First-principles data

Compound  Symmetry  Functional  Bulk modulus [GPa]
TiTa2Pt  Ama2  r2SCAN meta-GGA  221
BaCu2Zn5  Immm  r2SCAN meta-GGA  48
Zr8Fe2Pd  C2/m  r2SCAN meta-GGA  104
TlCdClF2  P4mm  r²SCAN+rVV10  50
monoclinic Hf<sub>2</sub>ZrNiPd<sub>3</sub>As<sub>4</sub>  No. 6  r2SCAN meta-GGA  137
orthorhombic LiCaBO<sub>3</sub>  No. 61  r2SCAN meta-GGA  92
triclinic C<sub>6</sub>H<sub>8</sub>AgIN<sub>2</sub>  No. 2  r²SCAN+rVV10  13
L12 CoNi<sub>3</sub>  No. 221  r2SCAN meta-GGA  213
triclinic PdTi<sub>5</sub>S<sub>10</sub>  No. 2  r2SCAN meta-GGA  57
triclinic BaV<sub>10</sub>S<sub>16</sub>  No. 2  r2SCAN meta-GGA  62
tetragonal BaAu<sub>2</sub>P  No. 119  r²SCAN+rVV10  76
monoclinic Y<sub>3</sub>Al<sub>2</sub>Ge<sub>4</sub>  No. 12  r2SCAN meta-GGA  79
orthorhombic TaRhP  No. 62  r2SCAN meta-GGA  259
CuGePSe  R3m  r2SCAN meta-GGA  78
monoclinic La<sub>2</sub>CuS<sub>4</sub>  No. 11  r2SCAN meta-GGA  71
orthorhombic MgRhZn  No. 74  r2SCAN meta-GGA  121
orthorhombic LaYGa  No. 62  r2SCAN meta-GGA  51
monoclinic Sr<sub>3</sub>Rh<sub>4</sub>Zn<sub>2</sub>  No. 12  r2SCAN meta-GGA  75
monoclinic SrV<sub>2</sub>SbO<sub>8</sub>  No. 12  r²SCAN+U  53
monoclinic Na<sub>3</sub>OsO<sub>4</sub>(OH)<sub>2</sub>  No. 11  r2SCAN meta-GGA  43
tetragonal CrPt<sub>2</sub>Zn  No. 139  r2SCAN meta-GGA  196
tetragonal TlNdMo<sub>2</sub>O<sub>8</sub>  No. 126  r2SCAN meta-GGA  53
orthorhombic Mo<sub>2</sub>Rh<sub>5</sub>Ir  No. 38  r2SCAN meta-GGA  308
monoclinic PrTmS<sub>3</sub>  No. 11  r2SCAN meta-GGA  83
3R-AgAlO<sub>2</sub>  -  r2SCAN meta-GGA  174
orthorhombic Lu<sub>7</sub>Ni<sub>2</sub>Te<sub>2</sub>  No. 44  r2SCAN meta-GGA  69
cubic HfNi<sub>4</sub>Cu  No. 216  r2SCAN meta-GGA  202
orthorhombic ZrCuIn  No. 63  r2SCAN meta-GGA  116
orthorhombic Rh<sub>5</sub>CuAl<sub>6</sub>  No. 71  r2SCAN meta-GGA  199
monoclinic CuCoTe<sub>4</sub>  No. 12  r2SCAN meta-GGA  50
Hf5FeRu4  P4/mmm  r2SCAN meta-GGA  199
cubic CuTi<sub>2</sub>Se<sub>4</sub>  No. 227  r2SCAN meta-GGA  82